Simulation summary

compound; symmetry; case; functional; remark; result
an isolated pair of neutral P and Cd atoms; -; lowest electronic state found, spin-unrestricted; scalar-relativistic MP2; unlike r2SCAN's; N_α − N_β at R = 2.2 Å 1
amorphous organosilicate dielectric (SiCOH) with a CH₂ bridge fraction of 0.25 (model composition Si₃₂C₁₆O₄₈H₃₂); -; reaction Si-C + HF → Si-F + H-C of one molecule with one Si-C bond, one representative site, d(Si–C) = 1.86 Å, attacked Si bound to 2 O + 2 C, leaving C to 2 H + 2 Si, ∠Si–C–X = 107°, 110°, 115°; r2SCAN on r2SCAN+rVV10 geometries; "barely checked against measurements; the glass is a bond-switching model; probably about 0.2 eV too low, to judge by coupled cluster on molecules"; "barrier height ΔE‡ relative to the infinitely separated molecule and glass 1.64 eV; barrier height from the molecule's lowest-energy configuration adjacent to the bond 2.03 eV"
bare W(110); -; "C atom (bonded to 3 H and N; one of 6 alike) of intact adsorbed HfCp(NMe2)3, coverage 0.88 per nm²"; r2SCAN+rVV10; -; "min. C-H bond distance 1.09 Å; distance from C to its farthest bonded H neighbor 1.11 Å; bond length d(C-N) 1.47 Å; height relative to the topmost heavy atom of the surface before adsorption 2.9 Å"
Mo(C₆H₆)₂ adsorbed on the Mo(110) surface precovered with 4.6 × 10^14 NH/cm²; -; 1.75 nm² surface supercell; optB88-vdW//rev-vdW-DF2; the same calculation in rev-vdW-DF2 missed its lab check on clean surfaces; "E_ads (negative if bound) -1.31 eV; coverage-induced change in adsorption energy from the clean surface (positive if weaker) 0.57 eV"
trimethylsilylated α-cristobalite SiO₂(101) (2.4 OSiMe3/nm², 2.4 OH/nm²); -; "O atom (in O3; bonded to O, and to Si of the surface) of reacted O3 (turned into CH3O3 (with CH3 from the slab, on Si)), adsorbed at a surface density of 0.61 × 10¹⁴ per cm²"; HSE06 ΔSCF on r2SCAN+rVV10 geometries; "not checked against measurements; one of several forms of this termination; other products may be lower; less sure, as electrons probably drifted into a level that the hole pulls down"; O 1s binding energy shift relative to O bonded to O in gas-phase O₃ -3.94 eV
amorphous InGaZnO₄ (a-InGaZnO₄); -; mean spectrum of 8 random O atoms, non-defective cell, melt-quench realization 2, spectrum broadened by 1 eV, photon energies calibrated using the experimental ZnO peak; r2SCAN with a full core hole; "not checked against measurements; a learned potential made the glass"; "X-ray absorption cross-section σ at O K-edge peak 1 of 2 0.91 Mb; peak absorption cross section at the oxygen K edge (2nd peak out of 2) 0.84 Mb"
Ru(hfac)2(CO)2 adsorbed on Ru(0001); -; hfac: hexafluoroacetylacetonate; optB88-vdW//rev-vdW-DF2; the same calculation in rev-vdW-DF2 missed its lab check on binding energies; "ΔG_ads (harmonic approximation, 200 °C, 10 Pa) -1.89 eV; ΔG_ads (harmonic approximation, 300 °C, 10 Pa) -1.53 eV; ΔG_ads (harmonic approximation, 400 °C, 10 Pa) -1.19 eV"
gaseous bis(1-dimethylamino-2-methyl-2-propoxo)germanium (Ge(dmamp)2); -; "C atom (bonded to 2 H, N and C; C-N 1.47 Å, C-C 1.56 Å), single molecule in vacuum"; RPBE ΔSCF on r2SCAN+rVV10 geometries; -; "C 1s ionization potential (IP, relative to vacuum, aligned to one experimental line) 290.61 eV; C 1s XPS peak shift in binding energy, referenced to C with 4 bonded H neighbours in CH₄ vapour -0.23 eV"
clean cobalt (0001) surface; -; "reaction Hf(NMe2)4 → Hf(NMe2)3* + NMe2* (Hf(NMe2)4 = tetrakis(dimethylamido)hafnium) at a full inhibitor layer of aniline (bound by aniline → C6H6N* + ½ H2; 2.0 per nm²), 1.47 nm² surface unit cell"; rev-vdW-DF2//r2SCAN+rVV10; "not checked against measurements; the inhibitors move aside, over an unknown barrier"; "transition-state energy referenced to the reactants at infinite separation 0.20 eV; E_TS − E_IS, with the adsorbed state as initial state (IS) 1.16 eV; final-state energy with products adsorbed, relative to reactants at infinite separation -0.51 eV"
MnP-type NiSi(010) with one adsorbed Cl atom per cell; -; 114 Å² surface cell; LAK + Boltzmann transport; the same calculation in r2SCAN missed its lab check on pure metals; "diffuse scattering fraction 1 - p (0 for specular scattering) 0.584; surface-scattering contribution to the resistivity–thickness product per surface, thick-film limit, averaged over current directions 12.70 μΩ cm nm; surface-scattering contribution to the resistivity–thickness product per surface, thick-film limit, current along [100] 9.19 μΩ cm nm; surface-scattering contribution to the resistivity–thickness product per surface, thick-film limit, current along [001] 16.21 μΩ cm nm; diffuse surface scattering cross section per defect 21.0 Å²; rise in ρd above the clean-surface value, normalised to one defect per nm² 4.57 μΩ cm nm"
Al2CuMg; Cmcm; r2SCAN structure, axes a < c < b; DFT-HSE06; -; "ρλ along the a axis at constant λ 11.2 ×10⁻¹⁶ Ω m²; ρ₀λ product along b (constant mean free path approximation) 16.0 ×10⁻¹⁶ Ω m²; ρ₀λ product along c (constant mean free path approximation) 10.7 ×10⁻¹⁶ Ω m²; resistivity-mean free path product ρλ in the constant-λ approximation (from the orientationally averaged conductivity) 12.2 ×10⁻¹⁶ Ω m²"
OH-terminated amorphous Al₂O₃ (7.2 OH nm⁻²); -; Ru atom (bonded to 8 C) of intact adsorbed RuCpEt(CO)2, adsorbed at a surface density of 0.90 × 10¹⁴ per cm²; r2SCAN ΔSCF on r2SCAN+rVV10 geometries; "its lab check passed, but had no case like this; one small patch, and a learned potential made the glass; the surface is metastable, as it has a lower form; its calibration, in a metal, may not carry over; less sure for a transition metal in a compound"; Ru 3d5/2 core ionization energy (relative to the vacuum level of the surface with no adsorbate, calibrated using one experimental peak) 287.24 eV